Simulation summary

Task: estimate the r²SCAN result for Cr at the coincidence interface of Cu(111) with N-terminated WC-type TaN(0001) (one solute atom per 0.66 nm², matched at 4:3 surface cells, rotated by 30°, TaN strained by -0.6% and -0.6%) (remark: not checked against measurements; an idealized interface, with no sites tried inside the TaN; the two sides sheared, so it depends on the coverage; the fracture surfaces are metastable).
Answer: solute segregation energy to the free TaN fracture surface relative to a substitutional site in bulk Cu (negative if bound) -2.22 eV

Task: estimate the r²SCAN result for Mg at the coincidence interface of Cu(111) with N-terminated wurtzite AlN(000-1) (one solute atom per 0.72 nm², matched at 13:9 surface cells, rotated by 13.9°, AlN strained by -2.2% and -2.2%) (remark: not checked against measurements; an idealized interface, with no sites tried inside the AlN; the cell's two interfaces act on each other across the thin layer; the fracture surfaces are metastable; the conductor would break within itself first; includes a transfer of charge that parted faces wouldn't have).
Answer: solute segregation energy to the free AlN fracture surface relative to a substitutional site in bulk Cu (negative if bound) -4.13 eV

Q: What does r²SCAN give for vanadium at the coincidence-lattice interface between the (111) face of Cu and the (0001) face of Ru (one solute atom per 0.72 nm², matched at 13:12 surface cells, rotated by 16.1°, Ru strained by -2.7% and -2.7%) (remark: not checked against measurements; an idealized interface, with no sites tried inside the Ru; the conductor would break within itself first)?
A: The free-surface segregation energy of a solute from a substitutional site in bulk Cu to the Cu fracture surface (negative if bound) is -0.03 eV.

Task: estimate the r²SCAN result for Zn at the Σ13 (510)[001] symmetric tilt grain boundary in fcc Cu (one solute atom per 0.98 nm²) (remark: not checked against measurements).
Answer: ΔE_seg,FS from substitutional bulk Cu, minimum-energy site on either fracture surface, negative if bound -0.34 eV

Q: What does r²SCAN give for chlorine at the coincidence-lattice interface between the (111) face of Cu and the (110) face of W (one solute atom per 1.11 nm², matched at 10:8 surface cells, rotated by 5.3°, W strained by -0.3% and -2.3%) (remark: not checked against measurements; an idealized interface, with no sites tried inside the W; the conductor would break within itself first)?
A: The surface segregation energy of the solute at the W fracture surface relative to a substitutional site in bulk Cu (negative = favorable) is -4.49 eV.

Q: What does r²SCAN+rVV10 give for interfacial In in the Cu(111)/two-layer graphene coincidence supercell (one solute atom per 0.66 nm², matched at 12:13 surface cells, rotated by 16.1°, graphene strained by -1.5% and -1.5%) (remark: not checked against measurements; an idealized interface, with no sites tried inside the graphene)?
A: The free-surface segregation energy from a substitutional site in bulk Cu (negative if bound) (solute on the graphene fracture surface) is 1.59 eV.

Task: estimate the r²SCAN result for Ir segregant at the N-terminated Cu(111)/TiN(111) coincidence interface (one solute atom per 0.66 nm², matched at 4:3 surface cells, rotated by 30°, TiN strained by -2.4% and -2.4%) (remark: not checked against measurements; an idealized interface, with no sites tried inside the TiN).
Answer: solute segregation energy to the free TiN fracture surface relative to a substitutional site in bulk Cu (negative if bound) 1.79 eV